[r2SCAN] Mn3Ca2O8 (No. 12), (100) face: surface energy per unit area = 1.14 J m-2
[r²SCAN with independent particles and HSE06's gap, at long wavelengths] Hf3Sr2O8 (No. 12), gap: HSE06, wavelength: 589, thickness: 500: index of refraction n(λ → ∞) at the independent-particle level = 1.86, IPA birefringence Δn(0) in the static limit = 0.075
[r2SCAN] MnCd3Te4 (No. 25), (100) face: surface energy per unit area = 0.30 J m-2
[r2SCAN] OsAl3 (P63/mmc), (10-11) surface: surface energy per unit area = 1.86 J m-2
[r²SCAN, with independent particles] Co6Fe (No. 12): 248 nm k value of the film = 2.41, optical constant n of the film at a wavelength of 248 nm = 0.98
[r²SCAN+rVV10] PdYF6 (No. 2): total magnetic moment per atom = 0.00 μB per atom
[r²SCAN+rVV10] AuRbS (No. 63): calculated band gap = 2.27 eV
[phonons alone in r²SCAN, at 300 K] Ti3ZnB4 (Pmmm): conduction-electron mean free path at room temperature calculated with r2SCAN plus any correction for spin-orbit interaction = 17.3 nm, r2SCAN electron-phonon resistivity at room temperature, SOC-corrected where applicable = 16.81 micro-ohm cm
[HSE06] ZnLa2BaS5 (No. 140): calculated direct band gap = 2.30 eV, ρ = 4.87 g/cm^3, energy relative to competing phases = 3 meV atom⁻¹
[r²SCAN+rVV10] Cs2SiSe2S (No. 12): shear modulus of elasticity = 7 GPa, tensile modulus = 19 GPa
[r2SCAN] Ni4ScP3 (No. 123), (113) face, ISPIN = 1: surface energy per unit area = 1.34 J m-2
[r2SCAN] InNaSi2O6 pyroxene: total magnetic moment per atom = 0.00 μB per atom
[r2SCAN] SrTl2Se2 (No. 164): calculated direct band gap = 1.70 eV
[r2SCAN] Ga2Ti6C (No. 164): bulk modulus K = 132 GPa
[r²SCAN+rVV10] HgAg2Se2 (No. 12): bulk modulus K = 30 GPa
[HSE06] AsPO5 (No. 19): E_form = -1.66 eV atom⁻¹
[r²SCAN+rVV10] CdMoO6P (No. 14): shear modulus of elasticity = 51 GPa, tensile modulus = 134 GPa
[derived from AMSET without the carriers' screening of phonons (r²SCAN's bands fitted to HSE06's, with spin-orbit coupling), and from the phonons' Boltzmann equation (r²SCAN+rVV10)] AlSiCN (No. 31), temperature: 900, bands: hse06, carriers: holes, doping: 19: maximum p-type thermoelectric figure of merit at 900 K (κL scaled from 300 K) = 0.0099
[r2SCAN] CdLi2O2 (No. 164), (10-12) face: surface energy per unit area = 0.86 J m-2
[Boltzmann equation in r²SCAN, with Sr's mass set to 137.3] Y6Ca2SrO12 (No. 174), temperature: 300, mass of: Sr, mass: 137.3: average lattice thermal conductivity at room temperature (BTE, r2SCAN) with the atomic mass of one element changed = 1.73 W/mK, lattice thermal conductivity along the most conductive direction at room temperature (BTE, r2SCAN, atomic mass of one element changed) = 2.86 W/mK, r2SCAN BTE phonon thermal conductivity κph in the direction of poorest heat conduction at room temperature, with one element assigned a different mass = 1.17 W/mK, κL,max/κL,min at room temperature (r²SCAN, BTE, mass of one element modified) = 2.44, direction-averaged κL at room temperature without isotope scattering (r2SCAN phonon BTE, modified atomic mass for one element) = 1.74 W/mK, mean relative phonon linewidth at room temperature (BTE, r2SCAN, one element's mass changed) = 6.46 %
[r2SCAN] Zr5Si2Bi (No. 140), (001) face: work function φ = 3.98 eV
[Boltzmann equation in PBEsol] YLa3S6 (No. 148), temperature: 300: directionally averaged lattice thermal conductivity κl at room temperature from the phonon BTE with PBEsol force constants = 3.32 W/mK, lattice thermal conductivity along the least conductive direction at room temperature (BTE, PBEsol) = 2.81 W/mK, ratio of highest to lowest directional lattice thermal conductivity at room temperature from the Boltzmann transport equation with PBEsol = 1.27, mean relative phonon linewidth at room temperature (BTE, PBEsol) = 1.52 %, coherence fraction κC/κL at room temperature (PBEsol, BTE) = 6.49 %
[r2SCAN] monoclinic Bi2Te4O11, (001) face: surface energy per unit area = 0.24 J m-2
[HSE06, on the structure from r²SCAN+U] GdLiO2 (No. 62): ε_inf = 3.52
[HSE06+D3] In2TiF6 (P-3m1): E_form = -2.76 eV atom⁻¹
[r²SCAN, with independent particles] B2 ruthenium aluminide: 193 nm k value of the film = 0.81, optical constant n of the film at a wavelength of 193 nm = 2.30, layer thickness d (OD = 3, λ = 193 nm) = 129 nm
[r2SCAN] Rh2BeO4 (No. 62), (101) face: surface energy per unit area = 2.05 J m-2
[r²SCAN+rVV10] Bi2RhLa (No. 129), (113) face: work function φ = 3.72 eV
[r2SCAN] InCu4Mn (No. 186), (11-22) face: surface energy per unit area = 1.51 J m-2
[r2SCAN] Mg2Al3B10 (P6/mmm): E_form = -0.16 eV atom⁻¹
[r2SCAN] Mg4YLi3 (No. 229), (100) face: surface energy per unit area = 0.60 J m-2
[r2SCAN] GaCo3Zr3 (No. 63): ρ = 7.78 g/cm^3, energy relative to competing phases = 87 meV atom⁻¹, cohesive energy = 5.19 eV atom⁻¹, density of states at the Fermi energy = 0.68 per eV per atom